Relaxed structures from a DFT study of these cases:
- B on Si's site with added H near the interface of nitrided SiO2 on the polar faces of 4H-SiC
- B on Si's site near the interface of nitrided SiO2 on the polar faces of 4H-SiC

They can include metastable forms and reference structures, such as a clean host or a free molecule. Learned potentials proposed many of the starting structures, and made any amorphous part.

A periodic cell (BC83H4N13O62Si121), relaxed in r2SCAN:
284
Lattice="11.0972 0 0 -0.4268 11.089 0 -0.4669 -0.38 26.8402" pbc="T T T"
C 7.982 0.703 0.54
C 2.022 2.06 0.713
C 3.283 7.29 0.691
C 0.205 7.95 0.683
C 10.125 2.942 0.794
C 6.337 6.518 0.755
N 5.001 1.379 0.919
C 1.212 5.061 0.861
N 8.37 8.787 0.884
N 5.402 9.567 0.862
N 2.446 10.251 0.937
N 10.539 10.972 0.893
N 7.09 3.61 0.969
N 4.189 4.287 0.97
N 9.246 5.826 1.004
Si 9.724 1.137 1.304
Si 6.677 1.904 1.347
Si 5.024 7.854 1.279
Si 1.991 8.552 1.327
Si 10.041 9.29 1.291
Si 7.099 10.008 1.251
Si 1.572 0.325 1.357
Si 3.754 2.591 1.358
Si 0.76 3.335 1.422
Si 8.772 4.138 1.428
Si 5.838 4.779 1.434
Si 2.941 5.517 1.424
Si 8.045 7.078 1.403
Si 4.136 10.759 1.356
Si -0.162 6.252 1.463
C 1.574 0.38 3.244
C 9.678 1.135 3.208
C 6.705 1.858 3.239
C 4.99 7.774 3.197
C 1.989 8.498 3.224
C 10.12 9.24 3.205
C 7.124 10.03 3.182
C 4.139 10.735 3.244
C 3.709 2.594 3.254
C 0.742 3.337 3.288
C 8.826 4.09 3.296
C 5.851 4.831 3.301
C 2.879 5.566 3.292
C -0.123 6.289 3.314
C 7.976 7.059 3.278
Si 8.832 10.488 3.841
Si 6.273 0.142 3.874
Si 3.285 0.872 3.882
Si 0.294 1.608 3.875
Si 8.402 2.355 3.885
Si 5.423 3.092 3.896
Si 2.45 3.831 3.909
Si 10.542 4.564 3.919
Si 7.552 5.331 3.921
Si 4.579 6.065 3.905
Si 1.587 6.787 3.905
Si 9.686 7.539 3.903
Si 6.695 8.3 3.859
Si 3.707 9.008 3.859
Si 0.717 9.738 3.864
C 8.831 10.481 5.749
C 6.273 0.14 5.777
C 3.289 0.876 5.773
C 0.293 1.611 5.763
C 8.406 2.354 5.779
C 5.429 3.096 5.787
C 2.444 3.837 5.793
C 10.543 4.572 5.798
C 7.552 5.327 5.804
C 4.575 6.066 5.794
C 1.583 6.791 5.795
C 9.683 7.537 5.79
C 6.69 8.285 5.77
C 3.707 9.006 5.768
C 0.722 9.734 5.759
Si 1.577 0.372 6.366
Si 9.685 1.113 6.383
Si 6.703 1.861 6.415
Si 3.724 2.602 6.403
Si 0.73 3.337 6.397
Si 8.828 4.086 6.405
Si 5.846 4.826 6.423
Si 2.871 5.565 6.417
Si -0.132 6.305 6.409
Si 7.973 7.053 6.419
Si 4.989 7.788 6.418
Si 2.003 8.515 6.412
Si 10.113 9.258 6.401
Si 7.123 10.001 6.405
Si 4.138 10.733 6.403
C 1.581 0.368 8.232
C 9.686 1.109 8.264
C 6.704 1.864 8.308
C 3.73 2.606 8.284
C 0.73 3.339 8.278
C 8.823 4.092 8.279
C 5.84 4.825 8.315
C 2.871 5.566 8.3
C -0.136 6.309 8.289
C 7.976 7.051 8.314
C 4.986 7.784 8.312
C 2 8.514 8.311
C 10.115 9.261 8.296
C 7.121 9.999 8.304
C 4.137 10.733 8.302
Si -0.117 -0.102 8.899
Si 7.988 0.632 8.937
Si 4.994 1.37 8.94
Si 2.028 2.081 8.857
Si 10.091 2.842 8.864
Si 7.126 3.596 8.937
Si 1.158 5.09 8.896
Si 9.262 5.809 8.933
Si 6.265 6.553 8.948
Si 0.288 8.024 8.947
Si 8.41 8.78 8.944
Si 2.425 10.242 8.921
Si 4.135 4.327 8.953
Si 3.28 7.288 8.961
Si 5.411 9.503 8.953
C 2.01 1.945 10.727
C 10.084 2.841 10.716
C 0.017 -0.062 10.812
C 8.019 0.636 10.838
C 4.999 1.371 10.84
C 7.133 3.602 10.832
C 1.16 5.072 10.762
C 9.265 5.806 10.835
C 6.264 6.554 10.846
C 8.428 8.805 10.842
C 2.329 10.324 10.847
B 1.592 0.384 10.933
C 4.118 4.31 10.867
C 3.257 7.3 10.873
C 0.276 8.01 10.857
C 5.384 9.506 10.86
Si 0.736 3.274 11.164
Si 9.771 1.144 11.435
Si 6.712 1.874 11.447
Si 8.862 4.068 11.438
Si 7.991 7.062 11.442
Si 3.67 2.553 11.473
Si 5.85 4.819 11.481
Si 2.831 5.547 11.495
Si -0.123 6.268 11.487
Si 4.971 7.766 11.502
Si 1.951 8.549 11.494
Si 10.164 9.313 11.476
Si 7.114 10.012 11.463
Si 4.085 10.758 11.473
H 1.558 0.395 12.775
C 0.747 3.288 12.897
C 9.743 1.172 13.341
C 6.687 1.886 13.318
C 7.995 7.064 13.309
C 3.676 2.596 13.405
C 8.902 4.054 13.356
C 5.896 4.834 13.394
C 2.82 5.509 13.433
C -0.131 6.256 13.438
C 4.96 7.732 13.427
C 1.952 8.509 13.395
C 10.128 9.323 13.404
C 7.11 10.015 13.353
C 4.112 10.725 13.386
C 1.571 0.431 13.883
Si 8.414 2.358 13.924
Si 2.209 3.743 13.909
Si -0.372 4.393 13.893
Si 7.657 5.332 13.925
Si 6.256 0.165 13.961
Si 0.336 1.868 14.013
Si 5.425 3.13 13.998
Si 9.675 7.586 13.965
Si 6.694 8.269 13.981
Si 3.671 8.988 13.955
Si 8.814 10.557 13.953
Si 3.351 0.899 14.133
Si 4.547 5.969 14.06
Si 1.56 6.733 14.092
Si 0.705 9.724 14.189
C 0.708 3.368 15.225
O 7.934 5.445 15.544
H 6.711 8.261 15.463
O 8.422 2.191 15.568
O 3.474 8.922 15.582
O 8.59 10.735 15.594
N 6.341 0.416 15.709
O 3.706 0.989 15.737
O 4.549 5.684 15.703
N 9.508 7.756 15.684
N 5.418 3.121 15.763
N 1.621 6.758 15.88
N 0.735 9.37 15.912
Si 7.965 0.754 16.204
Si 5.137 1.491 16.344
H 0.681 3.384 16.313
Si 2.14 8.384 16.338
Si 8.976 6.301 16.439
Si 5.017 4.504 16.739
O 10.337 5.416 16.721
Si -0.634 8.728 16.756
Si 0.599 6.214 17.198
O 6.116 5.179 17.733
O 7.955 0.871 17.785
O 3.914 3.926 17.826
O 8.222 6.764 17.762
O 0.013 7.63 17.773
O 2.623 8.33 17.858
O 9.732 9.645 17.872
O 5.011 1.562 17.963
Si 6.874 6.353 18.538
O 1.157 5.612 18.623
O 5.962 7.684 18.695
O 0.301 0.618 18.812
Si 4.022 2.597 18.765
O 2.559 1.938 18.939
Si 10.012 10.459 19.236
Si 7.635 0.396 19.288
O 6.047 10.344 19.332
O 2.078 10.375 19.349
Si 2.486 8.812 19.379
Si 1.747 0.704 19.548
O 9.021 -0.211 19.82
Si 5.551 8.841 19.753
O 7.432 5.815 19.949
Si 0.684 6.348 20.035
O 3.964 8.775 20.024
O 7.402 1.744 20.145
O 10.142 6.209 20.129
O 1.447 7.803 20.119
O 4.606 2.848 20.241
O -0.374 9.793 20.571
Si 8.802 5.522 20.763
O 8.923 3.895 20.876
O 1.445 0.841 21.15
O 6.255 8.445 21.146
Si 7.913 2.713 21.352
O 1.188 5.618 21.399
Si 5.121 2.628 21.754
Si 0.22 10.67 21.826
O 6.545 3.388 21.921
O 5.425 1.078 22.146
O 8.57 6.145 22.227
O 7.605 10.424 22.17
O 8.649 1.838 22.504
Si 6.613 9.206 22.509
O 10.538 0.062 22.765
O 3.982 3.123 22.771
O 1.265 9.901 22.799
Si 8.981 0.332 23.004
Si 1.289 5.773 23
O 5.305 9.81 23.235
O 2.342 6.919 23.438
Si 5.277 0.238 23.523
Si 7.724 6.612 23.5
O 7.332 8.166 23.471
O 1.826 4.372 23.574
O 6.392 5.705 23.666
O -0.105 6.128 23.729
O 3.719 0.224 23.872
Si 3.182 3.663 24.055
Si 2.036 10.356 24.159
O 8.636 0.015 24.573
O 4.585 7.319 24.689
O 6.145 0.864 24.763
O 4.198 4.682 24.795
Si 5.294 5.865 24.83
O 8.63 6.531 24.816
Si 2.987 7.521 24.785
O 2.569 9.056 24.931
O 1.502 0.13 25.123
O 2.65 2.529 25.079
Si 10.123 6.051 25.092
O -0.057 2.158 25.204
O 8.265 2.37 25.344
Si 7.602 0.865 25.506
O 9.982 4.468 25.457
Si 1.419 1.65 25.68
Si 9.731 2.911 25.816
O 2.524 6.698 26.115
O -0.289 7.146 26.114
O 6.132 5.872 26.206
H 0.791 4.688 26.611

A periodic cell (BC83H4N13O62Si121, charge +1, net moment 1 μB), relaxed in r2SCAN:
284
Lattice="11.0972 0 0 -0.4268 11.089 0 -0.4669 -0.38 26.8402" pbc="T T T"
C 7.983 0.707 0.536
C 2.022 2.063 0.71
C 6.338 6.519 0.749
C 3.282 7.29 0.683
C 0.207 7.951 0.676
C 10.126 2.945 0.789
N 5.002 1.382 0.917
C 1.213 5.062 0.858
N 8.372 8.79 0.882
N 5.403 9.571 0.86
N 2.448 10.255 0.936
N 10.54 10.975 0.891
N 7.091 3.613 0.967
N 4.19 4.289 0.969
N 9.247 5.829 1.004
Si 7.101 10.014 1.24
Si 1.573 0.33 1.347
Si 9.724 1.141 1.294
Si 6.678 1.906 1.338
Si 3.754 2.592 1.349
Si 5.025 7.859 1.268
Si 1.992 8.558 1.32
Si 10.043 9.294 1.282
Si 4.137 10.763 1.348
Si 0.76 3.336 1.414
Si 8.774 4.139 1.42
Si 5.838 4.781 1.427
Si 2.942 5.518 1.417
Si 8.047 7.081 1.396
Si -0.161 6.253 1.455
C 1.575 0.382 3.241
C 9.679 1.138 3.204
C 6.707 1.861 3.235
C 4.99 7.776 3.191
C 1.991 8.499 3.219
C 10.122 9.242 3.2
C 7.126 10.032 3.178
C 4.141 10.737 3.24
C 3.711 2.597 3.251
C 0.743 3.34 3.284
C 8.827 4.093 3.292
C 5.852 4.833 3.298
C 2.88 5.568 3.289
C -0.122 6.292 3.31
C 7.976 7.061 3.275
Si 8.832 10.492 3.834
Si 6.274 0.146 3.868
Si 3.286 0.875 3.876
Si 0.294 1.611 3.868
Si 8.402 2.358 3.878
Si 5.423 3.095 3.89
Si 2.45 3.834 3.902
Si 10.543 4.566 3.911
Si 7.552 5.333 3.915
Si 4.579 6.068 3.898
Si 1.587 6.79 3.898
Si 9.686 7.542 3.896
Si 6.695 8.304 3.852
Si 3.707 9.012 3.853
Si 0.717 9.742 3.857
C 8.832 10.483 5.745
C 6.275 0.142 5.774
C 3.291 0.878 5.77
C 0.295 1.612 5.759
C 8.408 2.356 5.776
C 5.431 3.097 5.784
C 2.446 3.838 5.79
C 10.545 4.573 5.794
C 7.554 5.329 5.801
C 4.577 6.068 5.791
C 1.585 6.793 5.792
C 9.685 7.538 5.787
C 6.691 8.287 5.766
C 3.709 9.008 5.765
C 0.723 9.736 5.755
Si 1.58 0.373 6.362
Si 9.688 1.113 6.378
Si 6.706 1.862 6.41
Si 3.727 2.603 6.399
Si 0.734 3.338 6.392
Si 8.832 4.086 6.4
Si 5.849 4.827 6.419
Si 2.874 5.566 6.412
Si -0.129 6.305 6.405
Si 7.976 7.053 6.415
Si 4.992 7.788 6.414
Si 2.006 8.515 6.408
Si 10.115 9.258 6.396
Si 7.126 10.001 6.401
Si 4.141 10.733 6.399
C 1.581 0.371 8.23
C 9.686 1.112 8.261
C 6.704 1.867 8.306
C 3.731 2.609 8.282
C 0.731 3.343 8.275
C 8.823 4.095 8.277
C 5.841 4.828 8.313
C 2.872 5.569 8.297
C -0.136 6.312 8.287
C 7.976 7.054 8.312
C 4.986 7.787 8.311
C 2.001 8.517 8.309
C 10.115 9.263 8.293
C 7.122 10.002 8.302
C 4.138 10.736 8.3
Si -0.115 -0.102 8.899
Si 7.99 0.632 8.938
Si 4.996 1.37 8.941
Si 2.03 2.082 8.856
Si 10.094 2.842 8.863
Si 7.129 3.597 8.938
Si 1.162 5.092 8.896
Si 9.265 5.81 8.934
Si 6.268 6.554 8.949
Si 0.291 8.025 8.948
Si 8.413 8.781 8.944
Si 2.428 10.242 8.922
Si 4.138 4.328 8.954
Si 3.283 7.288 8.963
Si 5.414 9.503 8.954
C 2.011 1.948 10.727
C 10.083 2.845 10.713
C 0.017 -0.058 10.811
C 8.018 0.639 10.836
C 4.997 1.375 10.838
C 7.134 3.606 10.831
C 1.16 5.078 10.76
C 9.266 5.81 10.834
C 6.264 6.558 10.845
C 8.429 8.81 10.841
C 2.327 10.328 10.845
B 1.586 0.393 10.936
C 4.118 4.313 10.866
C 3.257 7.303 10.873
C 0.275 8.015 10.855
C 5.384 9.51 10.859
Si 0.732 3.285 11.167
Si 9.766 1.151 11.441
Si 8.86 4.075 11.444
Si 7.988 7.068 11.447
Si 6.708 1.881 11.453
Si 3.668 2.56 11.481
Si 5.847 4.826 11.488
Si 2.829 5.554 11.502
Si -0.125 6.275 11.494
Si 4.968 7.772 11.509
Si 1.948 8.556 11.499
Si 10.162 9.319 11.482
Si 7.11 10.018 11.469
Si 4.081 10.764 11.479
H 1.558 0.397 12.774
C 0.748 3.291 12.898
C 9.742 1.176 13.342
C 6.686 1.891 13.319
C 7.995 7.069 13.31
C 3.676 2.601 13.405
C 8.903 4.057 13.357
C 5.897 4.838 13.395
C 2.82 5.513 13.434
C -0.13 6.259 13.439
C 4.96 7.735 13.428
C 1.952 8.513 13.394
C 10.128 9.327 13.404
C 7.109 10.019 13.354
C 4.112 10.729 13.386
C 1.571 0.434 13.882
Si 8.412 2.363 13.932
Si 2.207 3.749 13.916
Si -0.372 4.398 13.902
Si 7.657 5.338 13.932
Si 6.255 0.17 13.97
Si 0.335 1.872 14.018
Si 5.424 3.135 14.009
Si 9.674 7.592 13.973
Si 6.693 8.274 13.988
Si 3.669 8.992 13.961
Si 8.812 10.562 13.959
Si 3.349 0.903 14.14
Si 4.546 5.973 14.069
Si 1.558 6.739 14.101
Si 0.705 9.729 14.197
C 0.707 3.371 15.228
O 7.937 5.45 15.545
H 6.709 8.268 15.468
O 8.422 2.194 15.571
O 3.471 8.927 15.583
O 8.588 10.74 15.595
N 6.341 0.422 15.711
O 3.707 0.994 15.739
O 4.547 5.686 15.704
N 9.504 7.763 15.686
N 5.418 3.126 15.766
N 1.623 6.764 15.881
N 0.734 9.373 15.912
Si 7.964 0.758 16.215
H 0.68 3.387 16.316
Si 2.14 8.39 16.349
Si 5.136 1.496 16.353
Si 8.977 6.306 16.446
O 10.341 5.422 16.712
Si 5.017 4.51 16.75
Si -0.637 8.735 16.762
Si 0.6 6.217 17.204
O 6.121 5.186 17.732
O 7.952 0.874 17.791
O 3.913 3.929 17.829
O 8.222 6.771 17.764
O 0.012 7.634 17.772
O 2.623 8.337 17.863
O 9.729 9.653 17.872
O 5.01 1.568 17.968
Si 6.875 6.359 18.546
O 1.159 5.615 18.623
O 5.961 7.687 18.697
O 0.304 0.62 18.811
Si 4.022 2.603 18.775
O 2.56 1.943 18.945
Si 10.014 10.464 19.24
Si 7.635 0.399 19.298
O 6.047 10.347 19.336
Si 2.488 8.817 19.389
O 2.082 10.38 19.355
Si 1.747 0.707 19.553
O 9.022 -0.208 19.823
Si 5.553 8.844 19.759
O 7.437 5.817 19.951
Si 0.688 6.349 20.04
O 3.965 8.776 20.031
O 10.146 6.21 20.129
O 1.447 7.804 20.12
O 7.404 1.749 20.15
O 4.611 2.858 20.246
O -0.371 9.793 20.57
Si 8.807 5.525 20.766
O 8.928 3.898 20.88
O 6.259 8.445 21.149
O 1.442 0.844 21.154
Si 7.92 2.716 21.357
O 1.195 5.616 21.399
Si 5.127 2.632 21.758
Si 0.222 10.668 21.828
O 6.551 3.388 21.93
O 5.424 1.079 22.145
O 8.575 6.151 22.229
O 7.601 10.431 22.172
O 8.66 1.841 22.506
Si 6.613 9.21 22.512
O 10.54 0.052 22.77
O 3.988 3.127 22.776
O 1.27 9.899 22.798
Si 8.985 0.332 23.003
Si 1.296 5.773 22.999
O 5.303 9.81 23.237
O 2.353 6.918 23.436
Si 5.276 0.239 23.521
Si 7.727 6.619 23.498
O 7.334 8.173 23.476
O 1.828 4.374 23.58
O 6.394 5.712 23.665
O -0.097 6.135 23.727
O 3.719 0.227 23.876
Si 3.187 3.666 24.057
Si 2.037 10.356 24.157
O 8.64 0.019 24.575
O 4.589 7.323 24.707
O 6.143 0.866 24.762
O 4.2 4.686 24.801
Si 5.298 5.867 24.828
O 8.633 6.535 24.817
Si 2.99 7.525 24.781
O 2.568 9.057 24.936
O 1.502 0.129 25.124
O 2.655 2.532 25.084
Si 10.126 6.054 25.084
O -0.056 2.16 25.201
O 8.263 2.377 25.344
Si 7.602 0.871 25.496
O 9.986 4.474 25.459
Si 1.421 1.652 25.671
Si 9.732 2.915 25.807
O 2.52 6.699 26.114
O -0.285 7.15 26.112
O 6.14 5.869 26.206
H 0.792 4.689 26.608

A periodic cell (BC83H4N13O62Si121), relaxed in r2SCAN:
284
Lattice="11.0972 0 0 -0.4268 11.089 0 -0.4669 -0.38 26.8402" pbc="T T T"
C 7.985 0.713 0.548
C 2.027 2.071 0.714
C 3.286 7.301 0.697
C 0.207 7.962 0.688
C 10.128 2.95 0.798
C 6.34 6.528 0.756
N 5.006 1.39 0.927
C 1.214 5.071 0.865
N 8.375 8.8 0.892
N 5.406 9.579 0.871
N 2.451 10.263 0.945
N 10.544 10.984 0.901
N 7.094 3.619 0.972
N 4.193 4.298 0.973
N 9.25 5.837 1.009
Si 9.729 1.147 1.311
Si 5.027 7.866 1.284
Si 1.994 8.565 1.334
Si 10.046 9.303 1.3
Si 7.104 10.021 1.26
Si 1.577 0.337 1.363
Si 6.682 1.914 1.354
Si 3.758 2.601 1.363
Si 0.763 3.344 1.424
Si 8.776 4.147 1.431
Si 5.842 4.79 1.436
Si 2.944 5.529 1.427
Si 8.049 7.089 1.406
Si 4.14 10.771 1.365
Si -0.158 6.264 1.467
C 9.685 1.146 3.216
C 6.713 1.867 3.246
C 4.994 7.788 3.201
C 1.992 8.513 3.233
C 10.127 9.255 3.215
C 7.129 10.043 3.192
C 1.579 0.392 3.253
C 3.715 2.605 3.259
C 0.746 3.348 3.291
C 8.83 4.1 3.298
C 5.857 4.843 3.3
C 2.883 5.58 3.294
C -0.119 6.304 3.317
C 7.981 7.072 3.281
C 4.143 10.746 3.253
Si 6.275 0.152 3.885
Si 3.288 0.883 3.893
Si 0.301 1.618 3.886
Si 8.411 2.364 3.894
Si 5.432 3.104 3.895
Si 2.455 3.845 3.908
Si 10.545 4.578 3.917
Si 7.559 5.343 3.921
Si 4.584 6.077 3.905
Si 1.591 6.803 3.91
Si 9.691 7.555 3.908
Si 6.7 8.311 3.864
Si 3.71 9.02 3.869
Si 0.723 9.754 3.88
Si 8.838 10.501 3.853
C 6.272 0.149 5.791
C 3.292 0.89 5.788
C 0.302 1.624 5.778
C 8.419 2.36 5.792
C 5.445 3.11 5.779
C 2.451 3.853 5.788
C 10.545 4.591 5.791
C 7.562 5.34 5.801
C 4.583 6.078 5.793
C 1.588 6.81 5.802
C 9.69 7.558 5.796
C 6.696 8.296 5.773
C 3.709 9.018 5.78
C 0.728 9.756 5.782
C 8.837 10.494 5.762
Si 1.584 0.391 6.404
Si 9.7 1.118 6.407
Si 6.711 1.871 6.418
Si 3.742 2.622 6.39
Si 0.732 3.361 6.388
Si 8.836 4.098 6.405
Si 5.858 4.84 6.416
Si 2.878 5.58 6.411
Si -0.13 6.322 6.408
Si 7.982 7.065 6.419
Si 4.995 7.798 6.419
Si 2.006 8.532 6.433
Si 10.12 9.277 6.423
Si 7.128 10.011 6.412
Si 4.133 10.742 6.425
C 1.592 0.404 8.291
C 9.708 1.105 8.297
C 6.713 1.87 8.309
C 3.759 2.633 8.256
C 0.729 3.374 8.255
C 8.831 4.099 8.278
C 5.859 4.84 8.305
C 2.881 5.584 8.292
C -0.137 6.327 8.285
C 7.986 7.061 8.313
C 4.993 7.793 8.312
C 1.999 8.535 8.338
C 10.126 9.282 8.323
C 7.125 10.006 8.307
C 4.122 10.738 8.333
Si 2.05 2.145 8.816
Si 7.997 0.637 8.941
Si 4.997 1.379 8.935
Si 10.101 2.849 8.863
Si 7.135 3.602 8.934
Si 4.156 4.351 8.937
Si 1.163 5.123 8.88
Si 9.268 5.815 8.934
Si 6.277 6.564 8.944
Si 8.415 8.788 8.946
Si -0.078 -0.095 8.984
Si 3.287 7.301 8.959
Si 0.287 8.032 8.962
Si 5.413 9.51 8.953
Si 2.396 10.265 9.001
C 2.104 2.296 10.635
C 10.101 2.836 10.712
C 1.162 5.156 10.746
C 8.019 0.631 10.837
C 4.989 1.369 10.831
C 7.139 3.597 10.83
C 4.168 4.362 10.848
C 9.268 5.798 10.838
C 6.28 6.56 10.842
C 8.41 8.788 10.842
C 0.013 -0.11 10.926
C 3.279 7.288 10.867
C 0.265 8.013 10.875
C 5.388 9.501 10.852
C 2.311 10.275 10.946
H 1.712 1.356 11.026
Si 0.727 3.408 11.134
Si 6.709 1.866 11.441
Si 3.735 2.639 11.447
Si 8.867 4.055 11.439
Si 7.991 7.049 11.446
Si 9.762 1.129 11.457
Si 5.876 4.835 11.479
Si 2.848 5.554 11.491
Si -0.131 6.284 11.499
Si 4.985 7.762 11.499
Si 1.968 8.482 11.511
Si 10.113 9.268 11.504
Si 7.108 10.006 11.462
Si 4.089 10.736 11.477
B 1.482 -0.07 11.697
C 0.74 3.304 12.854
C 9.723 1.15 13.346
C 6.681 1.868 13.31
C 3.68 2.587 13.347
C 7.992 7.04 13.312
C 7.103 9.996 13.349
C 1.579 0.325 13.374
C 8.901 4.029 13.359
C 5.902 4.817 13.396
C 2.825 5.482 13.431
C 4.965 7.71 13.422
C 1.961 8.447 13.393
C 10.097 9.279 13.412
C 4.133 10.689 13.355
C -0.132 6.224 13.458
Si 0.372 1.783 13.836
Si 6.244 0.145 13.947
Si 8.403 2.34 13.931
Si 2.215 3.706 13.878
Si -0.37 4.34 13.902
Si 7.66 5.309 13.932
Si 3.677 8.963 13.94
Si 3.308 0.849 13.953
Si 5.413 3.108 13.984
Si 9.668 7.553 13.977
Si 6.694 8.25 13.981
Si 8.795 10.534 13.961
Si 4.55 5.948 14.059
Si 1.565 6.701 14.099
Si 0.706 9.698 14.086
C 0.755 3.232 15.173
O 7.952 5.426 15.548
H 6.707 8.245 15.462
O 3.593 0.953 15.59
O 8.367 2.178 15.572
O 3.484 8.927 15.566
O 8.527 10.726 15.595
N 6.271 0.397 15.691
N 5.342 3.086 15.746
O 4.55 5.673 15.702
N 9.5 7.747 15.689
N 0.73 9.408 15.836
N 1.633 6.773 15.879
Si 7.893 0.744 16.201
Si 5.007 1.443 16.275
H 0.745 3.187 16.262
Si 2.132 8.418 16.307
Si 8.986 6.288 16.447
Si 4.998 4.48 16.734
O 10.362 5.415 16.713
Si -0.628 8.751 16.716
Si 0.611 6.233 17.193
O 6.111 5.152 17.72
O 0.026 7.66 17.74
O 7.886 0.859 17.78
O 3.899 3.92 17.832
O 8.221 6.737 17.769
O 2.586 8.413 17.835
O 9.749 9.665 17.84
O 4.852 1.489 17.892
Si 6.864 6.328 18.533
O 1.159 5.639 18.623
Si 3.97 2.574 18.748
O 5.951 7.661 18.697
O 0.264 0.632 18.83
O 2.484 1.987 18.972
Si 9.994 10.452 19.227
Si 7.603 0.371 19.284
O 6.007 10.329 19.333
Si 2.458 8.845 19.372
O 2.066 10.415 19.386
Si 1.703 0.73 19.575
Si 5.525 8.822 19.749
O 8.983 -0.264 19.791
O 7.419 5.796 19.949
Si 0.673 6.366 20.033
O 3.936 8.758 20.007
O 7.401 1.721 20.146
O 10.131 6.204 20.119
O 1.417 7.829 20.102
O 4.615 2.78 20.208
O -0.394 9.796 20.57
Si 8.794 5.511 20.758
O 8.916 3.883 20.87
O 1.396 0.857 21.175
O 6.218 8.437 21.151
Si 7.904 2.702 21.345
O 1.181 5.644 21.398
Si 5.112 2.609 21.734
Si 0.193 10.665 21.835
O 6.53 3.381 21.897
O 5.426 1.07 22.156
O 8.569 6.133 22.224
O 7.579 10.424 22.162
O 8.634 1.833 22.506
Si 6.593 9.201 22.509
O 3.966 3.123 22.738
O 10.509 0.037 22.78
O 1.25 9.902 22.802
Si 8.955 0.324 23.006
Si 1.285 5.783 23
O 5.298 9.806 23.257
O 2.34 6.924 23.442
Si 5.27 0.236 23.536
Si 7.725 6.609 23.495
O 7.331 8.162 23.457
O 1.822 4.377 23.56
O 6.394 5.702 23.666
O -0.105 6.135 23.735
O 3.708 0.226 23.869
Si 3.179 3.662 24.034
Si 2.026 10.358 24.158
O 8.609 0.007 24.573
O 4.584 7.318 24.685
O 6.131 0.87 24.778
O 4.199 4.677 24.774
Si 5.292 5.863 24.826
O 8.629 6.537 24.814
Si 2.988 7.527 24.787
O 2.567 9.061 24.932
O 1.497 0.133 25.126
O 2.648 2.531 25.063
Si 10.121 6.057 25.097
O -0.057 2.164 25.206
O 8.267 2.369 25.346
Si 7.593 0.869 25.514
O 9.979 4.474 25.462
Si 1.42 1.657 25.678
Si 9.73 2.916 25.819
O 2.528 6.707 26.12
O -0.292 7.156 26.119
O 6.125 5.873 26.206
H 0.793 4.698 26.615
